Computed values

Calculations on MgCdZn2O4 (P3m1) with MACE-MPA-0 (machine-learned potential) yield a minimum optical phonon frequency ω$_{min}$ at the Γ point (imaginary modes negative) of 49.19 cm⁻¹.
With HSE06, we obtain for Ag3P11 (Cm) (+1% biaxial strain in the (100) plane) a strong-absorption edge at α = 10 × 10⁴ cm⁻¹ of 2.400 eV, a reflectance R at λ = 589 nm of 33.90 %, an index of refraction n for 589 nm light of 3.783, an extinction coefficient k at 589 nm of 0.118, an index of refraction n for 193 nm light of 1.939 and an extinction coefficient k at 193 nm of 2.266.
Calculations on MoWO6 (P4mm) (-3% biaxial strain in the (001) plane, other dimensions held) with r²SCAN yield a minimum optical phonon frequency ω$_{min}$ at the Γ point (imaginary modes negative) of -185.3 cm⁻¹.
With r²SCAN, we obtain for Hg2CuTi-type Mn$_{2}$CoGe a DOS near E$_{F}$ (about ±0.2 eV) of 1.148 states/eV per atom, an average v$_{F}$ of 2.493 10⁵ m/s, a spin polarization ratio near the Fermi energy of -58.73 % and a largest single-site spin moment (m$_{max}$) of 3.055 μB.
With LDA, we obtain for MnPt$_{5}$Sb (P4/mmm, tetragonal) a minimum optical phonon frequency ω$_{min}$ at the Γ point (imaginary modes negative) of 77.05 cm⁻¹.
With OFR2, we obtain for platinum monogermanide (P6$_{3}$/mmc, hexagonal) a DOS near E$_{F}$ (about ±0.2 eV) of 0.435 states/eV per atom and an average v$_{F}$ of 7.841 10⁵ m/s.
With r2SCAN+rVV10, we obtain for C$_{6}$H$_{9}$BrN$_{2}$Se$_{2}$ (C2/c, monoclinic) (constrained to the C$_{6}$H$_{9}$BrN$_{2}$S$_{2}$ lattice) a calculated band gap of 2.5 eV.
Calculations on Ir$_{2}$Si (I4/mmm, tetragonal) (constrained to the Pt$_{2}$Si lattice) with AM05 yield a calculated band gap of 0.0 eV.
Calculations on gadolinium ditelluride (P4/nmm, tetragonal) (+1% uniaxial strain parallel to [001]) with HSE06 yield a spin polarization ratio near the Fermi energy of 12.02 % and a largest single-site spin moment (m$_{max}$) of 6.895 μB.
With r2SCAN+D3(BJ), we obtain for TiMo$_{3}$S$_{2}$Se$_{4}$Te$_{2}$ (P3m1, trigonal) a magnetization M of 0.1 Bohr magnetons per atom.
Calculations on WAs (P4/nmm, tetragonal) with rVV10 yield an E$_{form}$ of 0.3 eV/atom.
Calculations on Na$_{2}$AsGeH (P2$_{1}$/m, monoclinic) with rev-vdW-DF2 yield an E$_{form}$ of -0.3 eV/atom.
Calculations on marcasite iridium dinitride with SCAN+rVV10 yield a DOS near E$_{F}$ (about ±0.2 eV) of 0.360 states/eV per atom.
Calculations on WTi$_{2}$S$_{6}$ (P$\bar{3}$1m, trigonal) with SCAN yield a volume per atom of 18 Å³ per atom.
Calculations on silver chromium thiophosphate (P2/c, monoclinic) (+2.4% axial strain along [001] at fixed cross-section) with HSE12s (remark: not the ground state) yield a magnetization M of 0.3 Bohr magnetons per atom.
With r2SCAN+D3(BJ), we obtain for ordered PtSe$_{1.75}$Te$_{0.25}$ (P3m1, trigonal) a DOS near E$_{F}$ (about ±0.4 eV) of 0.262 states/eV per atom.